First-principles data

Q: What does LAK on r2SCAN geometries give for an H atom (neighbours In at 1.79 Å (which has 4 O); nearest O at 2.65 and 2.85 Å) at an O vacancy holding one H (charge -1; as H on metal; the missing O was bonded to 2 In, 1 Ga and 1 Zn; nearest metals Ga at 2.1 Å, In at 2.1 Å, Zn at 2.5 Å, In at 2.5 Å and In at 3.6 Å) in amorphous In-Ga-Zn-O (In:Ga:Zn = 3:2:1) (remark: such values missed their lab check, which had only other elements; a learned potential made the glass; metals trap two of the electrons, and in HSE06 such forms are almost never as stable as charge +1; includes a lasting rearrangement of the glass)?
A: The nuclear quadrupole coupling constant C_Q of ²H is 0.056 MHz and the asymmetry ηQ of the quadrupole coupling tensor is 0.04.

Q: What does HSE06 on r2SCAN geometries give for an H atom (neighbours Ga at 1.59 Å (which has 3 O), Ga at 1.96 Å (4 O); nearest O at 2.20 and 2.61 Å) at an O vacancy holding one H (charge +1; as H on metal; the missing O was bonded to 3 Ga; nearest metals Ga at 1.8 Å, Ga at 1.9 Å, Ga at 2.2 Å, Ga at 3.6 Å and Ga at 3.8 Å) in amorphous indium-gallium oxide (1:5 In:Ga) (remark: such values missed their lab check, which had only other elements; a learned potential made the glass)?
A: The nuclear quadrupole coupling constant C_Q of ²H is 0.074 MHz and the asymmetry ηQ of the quadrupole coupling tensor is 0.35.

Task: estimate the r²SCAN result for an H atom (neighbours Zn at 1.62 Å (which has 3 O), In at 1.90 Å (5 O); nearest O at 2.70 and 2.80 Å) at interstitial H (charge -1; as H on metal; nearest metals Zn at 1.6 Å, In at 1.9 Å, Zn at 2.5 Å, Ga at 3.5 Å and Ga at 3.5 Å) in amorphous-phase InGaZnO₄ (remark: such values missed their lab check, which had only other elements; a learned potential made the glass; usually not the lowest form at this charge).
Answer: nuclear quadrupole coupling constant C_Q of ²H 0.082 MHz and asymmetry ηQ of the quadrupole coupling tensor 0.16

Q: What does HSE06 on r2SCAN geometries give for an H atom (neighbours Ga at 1.57 Å (which has 3 O), In at 1.99 Å (5 O); nearest O at 2.24 and 2.51 Å) at an O vacancy with one H 3.5 Å away (charge -1; as H on metal; the missing O was bonded to 2 In and 1 Ga; the metals nearest to the vacant site are In at 1.7 Å, In at 1.8 Å, In at 2.1 Å, In at 3.0 Å and In at 3.6 Å) in amorphous In-Ga-Zn-O (In:Ga:Zn = 4:1:1) (remark: such values missed their lab check, which had only other elements; a learned potential made the glass; it may ionize in a larger cell; metals trap two of the electrons, and in HSE06 such forms are almost never as stable as charge +1)?
A: The nuclear quadrupole coupling constant C_Q of ²H is 0.096 MHz and the asymmetry ηQ of the quadrupole coupling tensor is 0.09.

Task: estimate the r²SCAN result for an H atom (neighbours Zn at 1.85 Å (which has 3 O), In at 1.95 Å (5 O), Zn at 1.99 Å (3 O); nearest O at 2.56 and 2.62 Å) at an O vacancy holding one H (charge -1; as H on metal; the missing O was bonded to 2 In and 2 Zn; nearest metals Zn at 1.7 Å, Zn at 2.0 Å, In at 2.1 Å, In at 2.1 Å and In at 3.1 Å) in amorphous In-Ga-Zn oxide (In:Ga:Zn = 1:1:2) (remark: such values missed their lab check, which had only other elements; a learned potential made the glass; it may ionize in a larger cell; metals trap two of the electrons, and in HSE06 such forms are almost never as stable as charge +1).
Answer: nuclear quadrupole coupling constant C_Q of ²H -0.031 MHz and asymmetry ηQ of the quadrupole coupling tensor 0.37

Task: estimate the HSE06 on r2SCAN geometries result for an H atom (neighbours In at 1.79 Å (which has 5 O), In at 1.84 Å (5 O); nearest O at 2.24 and 2.60 Å) at an O vacancy holding one H (charge -1; as H on metal; the missing O was bonded to 2 In and 1 Ga; nearest metals Ga at 1.6 Å, In at 1.9 Å, In at 2.4 Å, In at 3.1 Å and Ga at 3.1 Å) in amorphous indium-gallium oxide (2:1 In:Ga) (remark: such values missed their lab check, which had only other elements; a learned potential made the glass; metals trap two of the electrons, and in HSE06 such forms are almost never as stable as charge +1).
Answer: nuclear quadrupole coupling constant C_Q of ²H 0.068 MHz and asymmetry ηQ of the quadrupole coupling tensor 0.33

Q: What does r²SCAN give for an H atom (neighbours Zn at 1.93 Å (which has 3 O), In at 1.97 Å (5 O), In at 2.04 Å (5 O); nearest O at 2.60 and 2.76 Å) at an O vacancy holding one H (charge +1; as H on metal; the missing O was bonded to 3 In and 1 Zn; nearest metals Zn at 2.0 Å, In at 2.1 Å, In at 2.2 Å, In at 2.8 Å and In at 3.5 Å) in amorphous indium-zinc oxide (2:1 In:Zn) (remark: such values missed their lab check, which had only other elements; a learned potential made the glass)?
A: The nuclear quadrupole coupling constant C_Q of ²H is -0.034 MHz and the asymmetry ηQ of the quadrupole coupling tensor is 0.87.

Q: What does LAK on r2SCAN geometries give for an H atom (neighbours Zn at 1.79 Å (which has 3 O), Zn at 1.82 Å (3 O), Zn at 2.00 Å (3 O); nearest O at 2.69 and 2.77 Å) at an O vacancy holding one H (charge -1; as H on metal; the missing O was bonded to 1 In and 3 Zn; nearest metals Zn at 1.8 Å, Zn at 2.0 Å, Zn at 2.2 Å, In at 2.7 Å and Zn at 3.0 Å) in amorphous indium-zinc oxide (1:5 In:Zn) (remark: such values missed their lab check, which had only other elements; a learned potential made the glass; it may ionize in a larger cell; metals trap two of the electrons, and in HSE06 such forms are almost never as stable as charge +1; includes a lasting rearrangement of the glass)?
A: The nuclear quadrupole coupling constant C_Q of ²H is -0.032 MHz and the asymmetry ηQ of the quadrupole coupling tensor is 0.19.